Computed values

Calculations on monoclinic potassium lithium protactinium sulfide KLi<sub>3</sub>Pa<sub>2</sub>S<sub>6</sub> (#12) with r2SCAN yield an electron band mass of 18.00 m_0.

With r2SCAN, we obtain for monoclinic barium bismuth fluoride BaBi<sub>2</sub>F<sub>8</sub> (#12) an electron band mass of 1.20 m_0.

With r2SCAN, we obtain for orthorhombic magnesium dititanate (MgTi<sub>2</sub>O<sub>5</sub>) (#63) an electron band mass of 1.50 m_0.

Calculations on triclinic C<sub>12</sub>H<sub>11</sub>N<sub>3</sub>O<sub>3</sub> (#2) with r2SCAN+rVV10 yield an electron band mass of 7.00 m_0.

Calculations on hexagonal yttrium fluoride (YF<sub>3</sub>) (#185) with r2SCAN yield an electron band mass of 7.50 m_0.

With r2SCAN+rVV10, we obtain for Sr6Si2NH (P21/c) an electron band mass of 0.43 m_0.

Calculations on trigonal lanthanum gallogermanate (La<sub>3</sub>Ga<sub>5</sub>GeO<sub>14</sub>) (#150) with r2SCAN yield an electron band mass of 0.46 m_0.

Calculations on RbAlUS4 (P-1) with r2SCAN+rVV10 yield an electron band mass of 3.50 m_0.

Calculations on BaSiTeO6 (P-31c) with r2SCAN yield an electron band mass of 0.60 m_0.

With r2SCAN, we obtain for tetragonal silver cadmium aluminum sulfide AgCd<sub>2</sub>AlS<sub>4</sub> (#121) an electron band mass of 0.22 m_0.

With r2SCAN+rVV10, we obtain for monoclinic C<sub>7</sub>H<sub>5</sub>Cl<sub>2</sub>NO (#9) an electron band mass of 5.60 m_0.

Calculations on monoclinic mercury ruthenium chloride HgRuCl<sub>6</sub> (#12) with r2SCAN+rVV10 yield an electron band mass of 11.00 m_0.

Calculations on mullite-type PrMn<sub>2</sub>O<sub>5</sub> with r2SCAN+U yield an electron band mass of 5.80 m_0.

Calculations on cubic vanadium cobalt ruthenium silicide VCoRuSi (#216) with HSE06 yield an electron band mass of 0.52 m_0.

Calculations on trigonal YInTeO<sub>6</sub> (#149) with r2SCAN yield an electron band mass of 0.44 m_0.

With r2SCAN+U+rVV10, we obtain for tetragonal potassium manganese bromide K<sub>2</sub>MnBr<sub>5</sub> (#107) an electron band mass of 1.60 m_0.